First-principles data

| compound | space group | theory | mean atomic volume [Å³/atom] |
|---|---|---|---|
| Cu2 Ga1 Ge1 | Cmcm | r²SCAN | 16 |